{"compound": "Sn(SCN)2", "space_group": "P-1", "method": "r²SCAN+rVV10", "closest C–N contact distance [Å]": 1.17, "closest C–S contact distance [Å]": 1.62, "closest Sn–N contact distance [Å]": 2.18}
{"compound": "Cu2C4N2H4SI2", "space_group": "P-1", "method": "r²SCAN+rVV10", "closest Cu–I contact distance [Å]": 2.56}
{"compound": "Co4Be3B", "space_group": "P4/mmm", "method": "r2SCAN", "closest Co–B contact distance [Å]": 2.13, "closest Co–Be contact distance [Å]": 2.22}
{"compound": "LaBS3", "space_group": "P21/m", "method": "r2SCAN", "closest B–S contact distance [Å]": 1.80, "closest La–S contact distance [Å]": 2.95}
{"compound": "Cu3SnF8", "space_group": "C222", "method": "r²SCAN+U", "closest Cu–F contact distance [Å]": 1.88, "closest Sn–F contact distance [Å]": 1.98}
{"compound": "C15H13FO2", "space_group": "P-1", "method": "r²SCAN+rVV10", "closest H–O contact distance [Å]": 0.98, "closest C–H contact distance [Å]": 1.08, "closest C–O contact distance [Å]": 1.22, "distance between nearest carbon atoms [Å]": 1.39, "closest C–F contact distance [Å]": 1.41}
{"compound": "RbNaYCl5", "space_group": "C2/c", "method": "r²SCAN+rVV10", "closest Na–Cl contact distance [Å]": 2.61, "closest Y–Cl contact distance [Å]": 2.62, "closest Rb–Cl contact distance [Å]": 3.22}
{"compound": "Ba8AgZn2", "space_group": "C2/m", "method": "r2SCAN", "closest Ba–Zn contact distance [Å]": 3.33, "closest Ba–Ag contact distance [Å]": 3.55}
{"compound": "LuPdIn", "space_group": "P-62m", "method": "r2SCAN", "closest Pd–In contact distance [Å]": 2.74, "closest Lu–Pd contact distance [Å]": 2.96}
{"compound": "CoSbO4", "space_group": "Cmmm", "method": "r²SCAN+U", "closest Co–O contact distance [Å]": 1.90, "closest Sb–O contact distance [Å]": 1.96}
{"compound": "NiPd3S4", "space_group": "P42/m", "method": "r2SCAN", "closest Ni–S contact distance [Å]": 2.19, "closest Pd–S contact distance [Å]": 2.34}
{"compound": "ordered Hf0.75Zr0.25Ir3", "space_group": "P4/mmm", "method": "r2SCAN", "distance between nearest iridium atoms [Å]": 2.78, "closest Hf–Ir contact distance [Å]": 2.79, "closest Zr–Ir contact distance [Å]": 2.79}
{"compound": "ZrRhIrZn", "space_group": "F-43m", "method": "r2SCAN", "closest Ir–Zn contact distance [Å]": 2.72, "closest Zr–Rh contact distance [Å]": 2.72}
{"compound": "Sr2PtAs2", "space_group": "C2/m", "method": "r²SCAN+rVV10", "closest Pt–As contact distance [Å]": 2.44, "closest Sr–As contact distance [Å]": 3.17}
{"compound": "CuScS2", "space_group": "P2/m", "method": "r2SCAN", "closest Cu–S contact distance [Å]": 2.29, "closest Sc–S contact distance [Å]": 2.58}
{"compound": "Na4CeNp3N8", "space_group": "R-3m", "method": "r2SCAN", "closest Np–N contact distance [Å]": 2.22, "closest Ce–N contact distance [Å]": 2.36, "closest Na–N contact distance [Å]": 2.61}
{"compound": "Rb3Pm2DyO6", "space_group": "C2/m", "method": "r2SCAN", "closest Dy–O contact distance [Å]": 2.32, "closest Pm–O contact distance [Å]": 2.39, "closest Rb–O contact distance [Å]": 2.91}
{"compound": "Pt5InBi", "space_group": "P4/mmm", "method": "r2SCAN", "closest Pt–Bi contact distance [Å]": 2.80, "closest Pt–In contact distance [Å]": 2.83, "distance between nearest platinum atoms [Å]": 2.83}
{"compound": "CsBCl4", "space_group": "P42/nmc", "method": "r²SCAN+rVV10", "closest B–Cl contact distance [Å]": 1.86, "closest Cs–Cl contact distance [Å]": 3.57}
{"compound": "Na7PaS6", "space_group": "R3", "method": "r2SCAN", "closest Pa–S contact distance [Å]": 2.66, "closest Na–S contact distance [Å]": 2.70}
{"compound": "NbRu6Ga5", "space_group": "Cmmm", "method": "r2SCAN", "closest Ru–Ga contact distance [Å]": 2.57, "closest Nb–Ru contact distance [Å]": 2.65}
{"compound": "LiOH·H2O", "space_group": "C2/m", "method": "r²SCAN+rVV10", "closest O–H contact distance [Å]": 0.97, "closest Li–O contact distance [Å]": 1.95}
{"compound": "Rb4PbGe3Br12", "space_group": "Im-3m", "method": "r²SCAN+rVV10", "closest Ge–Br contact distance [Å]": 2.68, "closest Pb–Br contact distance [Å]": 2.89, "closest Rb–Br contact distance [Å]": 3.93}
{"compound": "Ti8MnCu3", "space_group": "P4/mmm", "method": "r2SCAN", "closest Ti–Cu contact distance [Å]": 2.69, "closest Ti–Mn contact distance [Å]": 2.79}
{"compound": "C12H18F12FeN6Sb2", "space_group": "R-3", "method": "r²SCAN+rVV10", "closest C–H contact distance [Å]": 1.09, "closest C–N contact distance [Å]": 1.15, "closest Sb–F contact distance [Å]": 1.89, "closest Fe–N contact distance [Å]": 1.90}
{"compound": "Ca3Ir2Si4", "space_group": "C2/m", "method": "r2SCAN", "closest Ir–Si contact distance [Å]": 2.35, "closest Ca–Si contact distance [Å]": 3.00}
{"compound": "beta-Na2U2O7", "method": "r2SCAN", "closest U–O contact distance [Å]": 1.84, "closest Na–O contact distance [Å]": 2.33}
{"compound": "Na6MgO4", "space_group": "P63mc", "method": "r2SCAN", "closest Mg–O contact distance [Å]": 1.95, "closest Na–O contact distance [Å]": 2.31}
{"compound": "LiBaInO3", "space_group": "P21/m", "method": "r2SCAN", "closest Li–O contact distance [Å]": 1.90, "closest In–O contact distance [Å]": 2.14, "closest Ba–O contact distance [Å]": 2.72}
{"compound": "K4Cu3F10", "space_group": "I4/mmm", "method": "r2SCAN", "closest Cu–F contact distance [Å]": 1.93, "closest K–F contact distance [Å]": 2.63}
{"compound": "BaLa3Mn4O12", "space_group": "Pmm2", "method": "r²SCAN+U", "closest Mn–O contact distance [Å]": 1.96, "closest La–O contact distance [Å]": 2.47, "closest Ba–O contact distance [Å]": 2.63}
{"compound": "Sr2La2MgTi3O12", "space_group": "P21/c", "method": "r2SCAN", "closest Ti–O contact distance [Å]": 1.88, "closest Mg–O contact distance [Å]": 2.02, "closest La–O contact distance [Å]": 2.30, "closest Sr–O contact distance [Å]": 2.54}